DFT results

Within DFT (r2SCAN), gallium-site calcium adjacent to a fluorine interstitial defect in hexagonal gallium(III) nitride (charge -2, Cs symmetry, local vibrational mode: the 6th highest of 8 found about its light atoms, in a phonon gap) (remark: its lab check passed, but had no case like this; further local modes may be missing) is found to have a ν_harm of 444 cm^-1 and a harmonic wavenumber after ¹⁴N → ¹⁵N isotope substitution at an N site 2.40 Å from the defect F atom of 439 cm^-1.

The band of the bend of OH bonded to Hf and Si (one mode per cell) at the reacting site after the step Hf-O-H* + SiH3(NiPr2) → Hf-O-SiH3* + HNiPr2 (earlier: HfCl4 binds at O-H and loses Cl as HCl, then H2O replaces the grafted group's Cl with OH, releasing HCl (three times)) on α-cristobalite SiO2(101) surface with 4.9 single silanol groups per nm² (simulation cell of 1.6 nm²) was studied in rev-vdW-DF2 (remark: such values missed their lab check in r2SCAN+rVV10; the product may have lower forms), where its ν̃_harm equals 984 cm^-1.

Silicon-site germanium adjacent to silicon-site magnesium in beta-silicon nitride (charge -1, Cs symmetry, local vibrational mode: the 2nd highest of 2, mostly of atoms other than the defect's Mg) was studied in PBEsol at r2SCAN's lattice, where its ν_harm equals 1178 cm^-1.

Tellurium-site fluorine in zinc-blende cadmium telluride (charge +1, C2v symmetry, local vibrational mode: the highest of 2, an asymmetric Cd-F-Cd stretch) was studied in DFT (r2SCAN), where its ν_harm equals 338 cm^-1 and its ω_harm (64-site cell, 1 k-point) equals 339 cm^-1.

Aluminum-site carbon adjacent to aluminum-site magnesium in corundum (aluminum oxide) (charge +3, C1 symmetry, local vibrational mode: the 2nd highest of 3) was studied in RPBE at r2SCAN's lattice (remark: its lab check passed, but had no case like this; the ground state's spin is unsure), where its ν_harm equals 1334 cm^-1.

Within r2SCAN+rVV10, the band of the scissor of BH2 bonded to two Ge (one mode per cell) at the reacting site after the step B2H6(g) → BH3* + BH3(g) (at the two atoms of one dimer (bare Ge and bare Ge)) on Ge(001)-2×1 with adsorbed H on all spectator sites (simulation cell of 2.6 nm²) (remark: the product may have lower forms) is found to have a ν̃_harm of 1053 cm^-1 and an ω_harm (D in place of H) of 784 cm^-1.

Within DFT (r2SCAN), a vacancy of P next to interstitial H in zinc-blende InP (F-43m) (charge 0, C2v symmetry, local vibrational mode: the highest of 3, an asymmetric In-H-In stretch) (remark: the cell may be too small; may depend on the cell's size and k-points; rough, as the stretch pulls hard on its neighbours) is found to have a ν_harm of 932 cm^-1 and a harmonic frequency with the defect's H replaced by D of 663 cm^-1.

Within rev-vdW-DF2, the band of the rock of CH3 bonded to C (mixed with the rock of CH3 bonded to N; the higher in wavenumber of 2 such; 2 modes per cell) at the reacting site after the step N-H* + Hf(NEtMe)4 → N-Hf(NEtMe)3* + HNEtMe on (10-10) surface of AlN with one NH2 group bonded to each outermost aluminum and one hydrogen atom to each outermost nitrogen (simulation cell of 0.9 nm²) (remark: the product may have lower forms) is found to have an intensity-weighted ⟨ν̃_harm⟩ of 1060 cm^-1.

A loss peak (mostly the O-H stretch of OH bonded to two Hf) in the infrared difference spectrum (after less before, reacting groups only, field normal to the surface, 20 cm-1 line width) of the step O-H* + O-HfCl3* → (O)2HfCl2* + HCl (earlier: HfCl4 binds at O-H and loses Cl as HCl) on a-HfO2 (6.7 OH/nm²) (simulation cell of 1.2 nm²) was studied in r2SCAN+rVV10 (remark: such values missed their lab check in r2SCAN+rVV10; one small patch, and a learned potential made the glass; the product may have lower forms), where its ν̃_harm equals 3808 cm^-1.

Within rev-vdW-DF2, the band of the bend of CH bonded to two C and Co (the 5th highest in wavenumber of 6 such; 2 modes per cell) at the reacting site after the step CoCp(CO)2 → Co(C5H5)(CO)* + CO* on clean Rh(111) (simulation cell of 1.0 nm²) (remark: such values missed their lab check in r2SCAN+rVV10; the product may have lower forms) is found to have an intensity-weighted ⟨ν̃_harm⟩ of 899 cm^-1.

The band of the twist of GeH2 bonded to two Ge (one mode per cell) at the reacting site after the step Ge2H6(g) → Ge2H5* + H* (at the two atoms of one dimer (bare Ge and bare Ge)) on clean, 2×1-reconstructed (001) face of silicon (simulation cell of 2.4 nm²) was studied in rev-vdW-DF2 (remark: the product may have lower forms), where its ν̃_harm equals 585 cm^-1.

Within DFT-PBEsol, the band of the bend of OH bonded to Ga (the lower in wavenumber of 2 such; one mode per cell) at the reacting site before the step O-H* + O-AlMe2* → (O)2AlMe* + CH4 (earlier: AlMe3 monomer binds at O-H and loses Me as CH4) on a-InGaZnO4 (6.9 OH/nm²) (simulation cell of 1.2 nm²) (remark: such values missed their lab check in r2SCAN+rVV10; one small patch, and a learned potential made the glass) is found to have a ν̃_harm of 847 cm^-1.

The band of the symmetric C-H stretch of CH2 bonded to C and Ru (one mode per cell) at the reacting site after the step Pt(MeCp)Me3 → C9H15Pt* + H* (Pt(MeCp)Me3 dissociates at a C-H bond of the ring's methyl) on clean Ru(0001) (simulation cell of 1.0 nm²) was studied in rev-vdW-DF2 (remark: such values missed their lab check in r2SCAN+rVV10; the product may have lower forms), where its ν̃_harm equals 2964 cm^-1.

Within HSE06 at r2SCAN's lattice, Si on Hf's site next to W on Hf's site in HfZrO4 (Pc) (polar orthorhombic phase, Hf and Zr in alternate (001) planes, charge +2, C1 symmetry, local vibrational mode: the highest of 3 found about its light atoms) (remark: its lab check passed, but had no case like this) is found to have an ω_harm (96-site cell, 1 k-point) of 897 cm^-1.

A substitutional aluminum impurity adjacent to a substitutional boron impurity in carbon (C) (No. 227) (charge +1, nearly C3v symmetry, local vibrational mode: the 2nd highest of 2) was studied in DFT (r2SCAN), where its ν_harm equals 1363 cm^-1 and its mode wavenumber in the harmonic approximation (defect B as B-10 rather than B-11) equals 1384 cm^-1.

Within r2SCAN+rVV10, the band of the Ga-O stretch of OH bonded to Ga (mixed with the antisymmetric Ga-O stretch of OH bonded to two Ga; the 3rd highest in wavenumber of 3 such; 2 modes per cell) on hydroxylated (010) face of β-phase Ga2O3 with singly coordinated OH at 5.8 nm⁻² and bridging OH at 5.8 nm⁻² (simulation cell of 1.4 nm²) (remark: such values missed their lab check in r2SCAN+rVV10; noisy force constants) is found to have an intensity-weighted ⟨ν̃_harm⟩ of 504 cm^-1 and an ω_harm (D in place of H) of 492 cm^-1.

The band of the symmetric Si-C stretch of CH3 bonded to Si (one mode per cell) at the reacting site after the step SiHMe3 → SiMe3* + H* on bare Ir(111) (1.0 nm² cell) was studied in r2SCAN+rVV10 (remark: such values missed their lab check in r2SCAN+rVV10; the product may have lower forms), where its ν̃_harm equals 620 cm^-1 and its ω_harm (D in place of H) equals 556 cm^-1.

O on Se's site next to P on Se's site in 2H-WSe2 (P63/mmc) (2H polytype, at the measured lattice, charge 0, C1 symmetry, local vibrational mode: the highest of 7) was studied in RPBE, where its ν_harm equals 502 cm^-1.

The band of the bend of OH bonded to three Mo (the higher in wavenumber of 2 such; one mode per cell) at the reacting site after the step H2O → OH* + H* (H2O dissociates at a bond to H) on clean Mo(110) (simulation cell of 1.1 nm²) was studied in rev-vdW-DF2 (remark: such values missed their lab check in r2SCAN+rVV10; the product may have lower forms), where its ν̃_harm equals 588 cm^-1.

Oxygen-site sulfur adjacent to the oxygen vacancy in wurtzite zinc(II) oxide (No. 186) (charge 0, Cs symmetry, local vibrational mode: the highest of 3, in a phonon gap) was studied in DFT (r2SCAN) (remark: its lab check passed, but had no case like this), where its ν_harm equals 353 cm^-1 and its vibrational frequency in the harmonic approximation with the defect's sulfur-32 replaced by sulfur-34 equals 346 cm^-1.

Oxygen-site nitrogen adjacent to the lanthanum vacancy in A-type lanthana (charge +4, at a 4-fold site of O, C1 symmetry, local vibrational mode: the 3rd highest of 6, mostly of atoms other than the defect's N) was studied in HSE06 at r2SCAN's lattice (remark: its lab check passed, but had no case like this), where its ν_harm equals 1140 cm^-1.

Within rev-vdW-DF2, the band of the bend of OH bonded to two Zr (the lower in wavenumber of 2 such; one mode per cell) at the reacting site before the step O-H* + O-HfCl3* → (O)2HfCl2* + HCl (earlier: HfCl4 binds at O-H and loses Cl as HCl) on hydroxylated (-111) surface of monoclinic ZrO2 with 4.5 bridging OH groups per nm² (simulation cell of 1.3 nm²) (remark: such values missed their lab check in r2SCAN+rVV10) is found to have a ν̃_harm of 709 cm^-1.